{"compound": "SrIn₂Se₄", "space_group": "Fddd, orthorhombic", "method": "r2SCAN+rVV10", "E_form [eV/atom]": -1.2}
{"compound": "Na₅Fe₃Sb₂O₁₀", "space_group": "P1, triclinic", "method": "r2SCAN+U", "E_form [eV/atom]": -1.7}
{"compound": "Sc₂CuSi₂", "space_group": "C2/m, monoclinic", "method": "r2SCAN meta-GGA", "E_form [eV/atom]": -0.7}
{"compound": "rhombohedral BaTiO3", "space_group": "R3m", "method": "HSE06 hybrid DFT", "E_form [eV/atom]": -3.2, "expt.": "BaTiO3 (P4mm): formation enthalpy -1659.8 kJ/mol (298 K)"}